Simulation summary

o-phase Hf0.5Zr0.5O2 with W(001) top and bottom electrodes and 6.0 added O per nm², Hf atom (bonded to 6 O at 2.01 to 2.15 Å; 3.1 Å into the orthorhombic Hf0.5Zr0.5O2 from the electrode's outer plane that the polarization points away from) in a stack | r²SCAN ΔSCF (remark: atoms' shifts narrowly missed their lab check; one small model of the interface; the stack has a lower, rebuilt form; the oxide's binding energies are probably too high) | ΔEB(Hf 4f) relative to HfF4 vapor (solid referred to the Fermi level, vapor to the vacuum level) -8.59 eV
a-HfO2 between ruthenium (0001) contacts, Hf atom (bonded to 5 O at 2.03 to 2.15 Å and 3 Ru at 3.05 to 3.57 Å; 2.8 Å into the amorphous HfO2 from the electrode's outer plane) in a stack | PBEsol ΔSCF on r²SCAN geometries (remark: atoms' shifts narrowly missed their lab check; one small model of the interface; the stack has a lower, rebuilt form; a final state screened by an electron from the metal, up to 1 eV under the poorly screened one; the oxide's binding energies are probably too high) | ΔEB(Hf 4f) relative to HfF4 vapor (solid referred to the Fermi level, vapor to the vacuum level) -9.08 eV
TiN(001)/a-HfO2/TiN(001) stack with 5.2 extra O atoms per nm², Hf atom (bonded to 7 O at 2.04 to 2.25 Å; 3.4 Å into the amorphous HfO2 from the electrode's outer plane) in a stack | LAK ΔSCF on r²SCAN geometries (remark: atoms' shifts narrowly missed their lab check; one small model of the interface; the stack has a lower, rebuilt form; the oxide's binding energies are probably too high) | ΔEB(Hf 4f) relative to HfF4 vapor (solid referred to the Fermi level, vapor to the vacuum level) -8.71 eV
TiN(001)/a-HfO2/a-SiO2/TiN(001) with 1.7 nm⁻² of excess O, Hf atom (bonded to 5 O at 1.97 to 2.27 Å and 1 N at 2.17 Å; 2.2 Å into the amorphous HfO2 from the electrode's outer plane) in a stack | r²SCAN ΔSCF (remark: atoms' shifts narrowly missed their lab check; one small model of the interface; a final state screened by an electron from the metal, up to 1 eV under the poorly screened one; the oxide's binding energies are probably too high) | ΔEB(Hf 4f) relative to HfF4 vapor (solid referred to the Fermi level, vapor to the vacuum level) -9.01 eV
sandwich of m-phase HfO2(010) between tungsten (110) slabs (oxygen content raised by 5.6 atoms per nm²), Hf atom (bonded to 7 O at 2.00 to 2.30 Å; bonded to the added O; 2.7 Å into the monoclinic HfO2(010) from the electrode's outer plane) at interstitial O (1.5 Å into the monoclinic HfO2(010) from the electrode's outer plane) in a stack | PBEsol ΔSCF on r²SCAN geometries (remark: atoms' shifts narrowly missed their lab check; one small model of the interface; a final state screened by an electron from the metal, up to 1 eV under the poorly screened one; the oxide's binding energies are probably too high) | ΔEB(Hf 4f) relative to HfF4 vapor (solid referred to the Fermi level, vapor to the vacuum level) -9.08 eV
amorphous HfO2 film on a monolayer of MoS2, mean line of the regular Hf atoms inside the amorphous HfO2 in a stack | r²SCAN ΔSCF on HSE06+D3(BJ) geometries (remark: one small model of the interface) | difference of the Hf 4f binding energy from that of gaseous HfF4 (the solid's counted from the valence band maximum of monolayer MoS2, and the gas's from the vacuum level) -10.34 eV
monoclinic HfO2(001) film with TaN(001) top and bottom electrodes, Hf atom (bonded to 4 O at 2.04 to 2.27 Å and 1 N at 2.27 Å; 2.4 Å into the monoclinic HfO2(001) from the electrode's outer plane) in a stack | r²SCAN ΔSCF (remark: atoms' shifts narrowly missed their lab check; one small model of the interface; the stack has a lower, rebuilt form; a final state screened by an electron from the metal, up to 1 eV under the poorly screened one; the oxide's binding energies are probably too high) | ΔEB(Hf 4f) relative to HfF4 vapor (solid referred to the Fermi level, vapor to the vacuum level) -8.35 eV
amorphous HfO2 between Pt(111) electrodes, Hf atom (bonded to 7 O at 2.07 to 2.37 Å; 5.5 Å into the amorphous HfO2 from the electrode's outer plane) in a stack | r²SCAN ΔSCF (remark: atoms' shifts narrowly missed their lab check; one small model of the interface; the stack has a lower, rebuilt form; the oxide's binding energies are probably too high) | ΔEB(Hf 4f) relative to HfF4 vapor (solid referred to the Fermi level, vapor to the vacuum level) -9.08 eV
orthorhombic Hf0.5Zr0.5O2 sandwiched between two TiN(111) electrodes with 5.6 extra O/nm², Hf atom (bonded to 7 O at 2.05 to 2.82 Å; 3.0 Å into the orthorhombic Hf0.5Zr0.5O2 from the electrode's outer plane that the polarization points towards) in a stack | r²SCAN ΔSCF (remark: atoms' shifts narrowly missed their lab check; one small model of the interface; the oxide has a head-to-head domain wall; a final state screened by an electron from the metal, up to 1 eV under the poorly screened one; the oxide's binding energies are probably too high) | ΔEB(Hf 4f) relative to HfF4 vapor (solid referred to the Fermi level, vapor to the vacuum level) -8.40 eV
monoclinic HfO2(001) film with TaC(001) top and bottom electrodes, Hf atom (bonded to 6 O at 1.98 to 2.17 Å; 3.4 Å into the monoclinic HfO2(001) from the electrode's outer plane) in a stack | LAK ΔSCF on r²SCAN geometries (remark: atoms' shifts narrowly missed their lab check; one small model of the interface; a final state screened by an electron from the metal, up to 1 eV under the poorly screened one; the oxide's binding energies are probably too high) | ΔEB(Hf 4f) relative to HfF4 vapor (solid referred to the Fermi level, vapor to the vacuum level) -8.27 eV
HfO2/Ga-terminated GaAs(001), mean line of the regular Hf atoms inside the amorphous HfO2 in a stack | r²SCAN ΔSCF on HSE06 geometries (remark: one small model of the interface) | Hf 4f core-level shift vs. HfF4 gas (solid BE from the GaAs VBM, gas BE from the vacuum level) -9.12 eV
sandwich of m-phase HfO2(010) between molybdenum (110) slabs (oxygen content raised by 5.6 atoms per nm²), Hf atom (bonded to 7 O at 2.08 to 2.27 Å; 3.1 Å into the monoclinic HfO2(010) from the electrode's outer plane) in a stack | PBEsol ΔSCF on r²SCAN geometries (remark: atoms' shifts narrowly missed their lab check; one small model of the interface; a final state screened by an electron from the metal, up to 1 eV under the poorly screened one; the oxide's binding energies are probably too high) | ΔEB(Hf 4f) relative to HfF4 vapor (solid referred to the Fermi level, vapor to the vacuum level) -8.34 eV
Ti3AlC(001)/a-HfO2/Ti3AlC(001) stack, Hf atom (bonded to 6 O at 2.05 to 2.76 Å and 1 Al at 2.97 Å; 2.4 Å into the amorphous HfO2 from the electrode's outer plane) in a stack | r²SCAN ΔSCF (remark: atoms' shifts narrowly missed their lab check; one small model of the interface; the stack's own moments are left out; a final state screened by an electron from the metal, up to 1 eV under the poorly screened one; the oxide's binding energies are probably too high) | ΔEB(Hf 4f) relative to HfF4 vapor (solid referred to the Fermi level, vapor to the vacuum level) -9.23 eV